Calculated properties

compound & symmetry & case & method & remark & electron work function [eV] \\
\hline
TiNiCu2 (100) surface & P4/nmm & 9.2 Å film & DFT-LDA & - & 4.36 \\
Ni2AuSn2 (11-20) surface & P3m1 & 8.5 Å film & r²SCAN+rVV10 & - & 4.72 \\
Au3In & Pmmn & (001) surface, 20.5 Å film & optB88-vdW & - & 4.91 \\
Mg2YNi (001) surface & Cmcm & 12.3 Å film & HSE & - & 3.22 \\
CaAgBi (10-10) surface & P63mc & 12.5 Å film & r²SCAN & - & 4.17 \\
Ti5TaRu6 (001) surface & Immm & 13.0 Å film & HSE & - & 4.60 \\
VWFe2 & - & (110) slab, about 8 Å thick, with Ru for the outermost Fe & r²SCAN & - & 4.85 \\
InSnTe & - & Sb incorporated on the Sn sublattice in a sheet, 1 in 8 & r²SCAN & doubtful & 4.09 \\
Cs2Ga3 (101) surface & I4/mmm & 11.6 Å film & r²SCAN & - & 1.29 \\
Nb2W & - & (001) film, about 10 Å thick, with Ta for the outermost Nb & HSE & - & 4.09 \\
ZrMo4 & - & (100) slab, about 7 Å thick ({210} on the underlying cubic axes) & vdW-DF2 & - & 3.95 \\
HfPtSi2 (010) surface & Pmn21 & 17.1 Å film & GGA-PBEsol & - & 3.81 \\
Au3Cu & - & (0001) slab, about 12 Å thick ({0001} on the underlying hexagonal axes), with Pd for the outermost Au & HSE & - & 4.94 \\
CoB (110) surface & I41/amd & 6.2 Å film & r²SCAN & - & 5.30 \\
Co2Pd3Ni2 (11-20) surface & R3m & 3.9 Å film & GGA-PBEsol & - & 4.73 \\
Mo2S3Te & Pmc21 & 2D sheet, 3 layers & r²SCAN+rVV10 & doubtful & 6.09 \\
Sc2Pd2Sn (100) surface & P4/mbm & 11.2 Å film & GGA-PBEsol & - & 3.43 \\
SrAu2Sn2 & P21/m & (100) surface, 9.5 Å film & HSE & - & 3.91 \\
Sc2Pd2Ge3 (110) surface & Cmcm & 7.8 Å film & GGA-PBEsol & - & 3.60 \\
MoIr3Al2 (110) surface & P4/mmm & 12.2 Å film & r²SCAN & - & 4.82 \\
AlSn4 & - & (001) slab, about 13 Å thick & DFT-LDA & - & 4.26 \\
Ni3InAl2 (110) surface & P4/mmm & 8.3 Å film & GAM & - & 4.47 \\
Ta2S & - & Cl incorporated on the S sublattice in a sheet, 1 in 8 & r²SCAN & doubtful & 4.55 \\
HfFeIrGa (110) surface & F-43m & 6.5 Å film & MS0 & - & 4.55 \\
MgSc4Ag & - & (101) film, about 13 Å thick, with Y for the outermost Sc & r²SCAN & - & 3.00 \\
WRh3 (10-11) surface & P63/mmc & 6.4 Å film & r²SCAN+SOC & - & 4.64 \\
Y2CuTe (010) surface & Cmcm & 11.2 Å film & r²SCAN+SOC & - & 3.73 \\
RhCo (110) surface & I41/amd & 9.0 Å film & DFT-LDA & - & 4.84 \\
PdNi2Al3 (110) surface & P4/mmm & 6.2 Å film & HSE & - & 4.81 \\
Nb4Mo3Cr (110) surface & P4/mmm & 9.0 Å film & SOGGA & - & 4.48 \\
Y6PSe3S2 (010) surface & C2/m & 5.9 Å film & GGA-PBEsol & - & 2.68 \\
CeNi2P2 (100) surface & I4/mmm & 3.9 Å film & r²SCAN & - & 3.56 \\